Calculated properties

## orthorhombic ZnSiN2 [Pna2_1, no. 33], temperature: 300
r2SCAN results
lattice contribution to the c-axis thermal conductivity at 300 K from Boltzmann transport theory at the r2SCAN level: 59.60 W/(m K)

## Rb2NpO4 [I4/mmm]
r2SCAN+U results
highest magnetic moment on any atom: 0.96 μ_B
net magnetization: 0.00 T
energetic preference for ferromagnetism over the lowest-lying alternative ordering: -14 meV per magnetic atom

## InSiPSe [R3m, no. 160]
r2SCAN+rVV10 results
shear modulus μ: 22 GPa
Young modulus: 55 GPa

## BiPtSr [P-6m2, no. 187]
r2SCAN+rVV10 results
magnetic moment: 0.00 μB per atom

## SnZrN2 [R3m, no. 160]
r2SCAN results
shear modulus μ: 27 GPa
Young modulus: 68 GPa

## Ca2TeI2 [Immm, no. 71]
HSE06+D3 results
theoretical smallest valence-to-conduction band separation at the same k-point: 3.28 eV
D_calc: 4.21 g/cc
formation energy with respect to competing phases: 136 meV/atom

## TiSc3N4 [Cmmm, no. 65]
phonons alone in r2SCAN, at 300 K results
conduction-electron mean free path at 300 K calculated with r2SCAN plus any correction for spin-orbit interaction: 11.8 nm
ρph(300 K): 14.89 micro-ohm cm

## VTa3Sr4O12 [Im-3m, no. 229]
r2SCAN results
E_form: -3.19 eV/atom

## La2PbO5 [Pnma, no. 62], (101) surface plane
r2SCAN results
γ_surf: 0.83 J/m2

## BeLa2O4 [P2_1/c, no. 14]
HSEsol results
E_form: -3.39 eV/atom

## Al4La2Sr6O15 [C2, no. 5]
HSE06 results
V/N: 15.3 Å3/atom

## AlTaMg2B8 [P6/mmm, no. 191]
r2SCAN results
D_calc: 5.20 g/cc
formation energy with respect to competing phases: 15 meV/atom
cohesive energy per atom: 5.72 eV/atom
density of states at the Fermi level: 0.16 per eV per atom

## GaIn6 [Pbcm, no. 57]
r2SCAN results
width of the photon-energy range with indefinite permittivity: 0.00 eV
CIELAB chroma: 0.0
CIELAB L*: 95
a* (redness/greenness): 0.00
b* (yellowness/blueness): 0.0
lowest plasma energy ħω_p over all polarisations: 5.20 eV

## Pt3Te2 [C2/m, no. 12]
r2SCAN+D4 results
E_form: -0.23 eV/atom

## ordered Ta0.5Nb0.5C [R-3m, no. 166], spin-orbit: if heavy
the Boltzmann equation for a metal (r2SCAN, scaled by Ziman's formula, with PBEsol's spin-orbit correction) results
r2SCAN Ziman electron-phonon resistivity at 77 K, SOC-corrected where applicable: 3.25 micro-ohm cm

## BeMg2N2 [R-3m, no. 166], temperature: 300, grain: 20
r2SCAN results
maximum directional lattice thermal conductivity at 300 K from the Boltzmann transport equation with r2SCAN: 41.29 W/(m K)
directionally averaged lattice thermal conductivity κl at 300 K for a monoisotopic composition (Peierls–Boltzmann equation, r2SCAN): 41.04 W/(m K)
4-phonon to total scattering rate ratio for heat-carrying modes (phonon BTE, r2SCAN, 300 K): 4.1 %
MFP below which phonons contribute 50% of κ_lat at 300 K (r²SCAN, BTE): 58.5 nm
lattice thermal conductivity along the a axis at 300 K from the Boltzmann transport equation with r2SCAN: 41.29 W/(m K)
κL along b at 300 K (r2SCAN, phonon BTE): 41.29 W/(m K)

## Nb4CAs3 [P6_3/mmc, no. 194], spin-orbit: if heavy
linear response in r2SCAN results
electron-phonon coupling constant λ: 0.24

## CuB2P5 [I-42m, no. 121]
r2SCAN results
V/N: 14.2 Å3/atom

## Sr3Al2Ge2 [Immm]
r2SCAN results
theoretical band-gap energy: 0.00 eV

## NbS3-I
r2SCAN+rVV10 results
shear modulus μ: 28 GPa
Young modulus: 70 GPa

## GeSiB2As4O13 [P1, no. 1]
HSE06, of the electrons alone, at long wavelengths results
birefringence: 0.142
n: 1.519

## Cr3LaO6 [Pnma, no. 62]
r2SCAN+U results
V/N: 11.2 Å3/atom

## AuZnCsTe2 [Cmme, no. 67]
HSE06 results
V/N: 36.0 Å3/atom

## ReWNb2 [Fm-3m, no. 225]
r2SCAN results
magnetic moment: 0.00 μB per atom

## Cs5ScWO10B2 [P2_1, no. 4], (102) surface plane
r2SCAN results
γ_surf: 0.23 J/m2

## InY3S2 [P6_3/mmc, no. 194]
r2SCAN results
theoretical band-gap energy: 0.00 eV

## BeO [Ima2, no. 46], temperature: 300, grain: 20
Boltzmann equation in PET-MAD, on a structure that the potential relaxed and DFT didn't results
mean phonon thermal conductivity κph at 300 K and 20 nm grain size from the Boltzmann transport equation with a machine-learned interatomic potential: 11.55 W/(m K)

## GaPrCsPS2 [Cmcm, no. 63], (041) surface plane
r2SCAN+rVV10 results
γ_surf: 0.50 J/m2

## BaPd5 [P6/mmm], (20-21) surface
r2SCAN results
γ_surf: 1.25 J/m2

## Ag6PbSnGe6Si2P12 [Cm], pair: Ge Sn
a learned potential results
minimum MLIP antisite pair formation energy (cells relaxed with the MLIP, not with DFT): 0.01 eV
MLIP energy of the most stable alternative ordering relative to the crystal (smallest cells, or any cell if clearly below the crystal, relaxed with the MLIP but not DFT): 0.0 meV/atom

## chalcopyrite MgSiN2 [I-42d], (110) surface
r2SCAN+rVV10 results
γ_surf: 2.45 J/m2

## In2KPTe2 [P-4m2, no. 115]
r2SCAN+rVV10 results
magnetic moment: 0.00 μB per atom